DFT results

| formula | symmetry | case | experiment | method | remark | γ_surf [J m⁻²] |
|---|---|---|---|---|---|---|
| tetragonal AlCu(1 1 0) | P4/mmm | 10.3 Å thick layer | - | PET-OMat-S (machine-learned potential) | - | 1.21 |
| NbP | I41md | (100) surface, 10.0 Å film | - | rev-vdW-DF2 | doubtful: it includes the strain energy of another functional's geometry | 2.94 |
| orthorhombic CoMn2(0 0 1) | Fmmm | 6.0 Å thick layer | - | DFT-PBEsol | - | 3.35 |
| monoclinic AlInO3(1 0 0) | C2/m | 18.9 Å thick layer | - | PBE+D3(BJ) | doubtful: it includes the strain energy of another functional's geometry | 0.67 |
| rock-salt RbBr(1 1 0) | Fm-3m | 9.9 Å thick layer | - | SevenNet-l3i5+D3(BJ) (machine-learned potential) | - | 0.26 |
| tetragonal PdPtFe2(1 1 0) | P4/mmm | 7.7 Å thick layer | - | DFT-PBE | - | 1.96 |
| MgZn3O4 | R3m | (11-20) surface, 6.5 Å film | - | SevenNet-0 (machine-learned potential) | - | 0.99 |
| orthorhombic TaTiGe2(0 1 0) | Amm2 | 6.0 Å thick layer | - | PET-OMat-S (machine-learned potential) | doubtful | 1.40 |
| B2 KCl | Pm-3m | (110) surface, 10.6 Å film | KCl (Fm-3m): surface energy = 0.11 J/m² (298 K) | r²SCAN+D4 | doubtful: it includes the strain energy of another functional's geometry | 0.27 |
| tetragonal Al3Cu(1 1 0) | P4/mmm | 9.8 Å thick layer | - | SevenNet-0 (machine-learned potential) | - | 0.67 |
| orthorhombic IrVO4(1 0 0) | Cmmm | 6.3 Å thick layer | - | DFT (LDA) | - | 1.23 |
| ThCr2Si2-type Rh2BaAs2(1 0 1) | - | 11.5 Å thick layer | - | PET-MAD-S 1.6 (machine-learned potential) | - | 0.91 |
| trigonal CSi2(10-10) | P-3m1 | 5.5 Å thick layer | - | Tersoff (force field) | - | 1.66 |
| Pb2CGe | R3m | (11-20) surface, 6.2 Å film | - | PET-MAD-S 1.6 (machine-learned potential) | - | -0.17 |
| monoclinic GaScO3(0 0 1) | C2/m | 11.7 Å thick layer | - | DFT-PBE | - | 1.37 |
| Ag(1 1 1) | - | 12.0 Å thick layer | Ag (Fm-3m): mean surface energy = 1.13 J/m² | DFT (LDA) | - | 1.37 |